{"compound": "Ag6SiO4(SO4)", "space_group": "I4_1/amd", "system": "bromine at an interstitial site (Br_{i})", "method": "r²SCAN, against HSE06's band edges", "acceptor ionization energy [eV]": 0.74, "depth of the deepest CTL from the closest band edge [eV]": 0.16}
{"compound": "ordered In0.25Ga0.75N", "space_group": "Cm", "system": "calcium on the indium site (Ca_{In})", "method": "r²SCAN, against HSE06's band edges", "acceptor ionization energy [eV]": 0.63, "depth of the deepest CTL from the closest band edge [eV]": 0.63}
{"compound": "M'-LuTaO4", "space_group": "P2/c", "system": "sodium on the lutetium site (Na_{Lu})", "method": "r²SCAN, against HSE06's band edges", "acceptor ionization energy [eV]": 1.12, "depth of the deepest CTL from the closest band edge [eV]": 1.12}
{"compound": "Hg2Cd3SeS4", "space_group": "I-4m2", "system": "copper on the cadmium site (Cu_{Cd})", "method": "r²SCAN+rVV10, against HSE06's band edges", "acceptor ionization energy [eV]": 0.59, "depth of the deepest CTL from the closest band edge [eV]": 0.45, "defect emission peak energy [eV]": 0.27, "classical capture barrier height in the configuration coordinate diagram [eV]": 0.11}
{"compound": "Cd5SeS4", "space_group": "R3m", "system": "C on S's site", "method": "r²SCAN+rVV10, against HSE06's band edges", "acceptor ionization energy [eV]": 0.78, "depth of the deepest CTL from the closest band edge [eV]": 0.78}
{"compound": "zinc-blende Ge0.5Si0.5", "system": "cobalt on the silicon site (Co_{Si})", "method": "r²SCAN, against HSE06's band edges", "acceptor ionization energy [eV]": 0.49, "depth of the deepest CTL from the closest band edge [eV]": 0.49}
{"compound": "MgCdSi2As4", "space_group": "I-4", "system": "copper on the magnesium site (Cu_{Mg})", "method": "r²SCAN, against HSE06's band edges", "acceptor ionization energy [eV]": 0.59, "depth of the deepest CTL from the closest band edge [eV]": 0.59}
{"compound": "forsterite (Mg2SiO4)", "space_group": "Pnma", "system": "indium on the silicon site (In_{Si})", "method": "r²SCAN, against HSE06's band edges", "acceptor ionization energy [eV]": 2.23, "depth of the deepest CTL from the closest band edge [eV]": 2.23}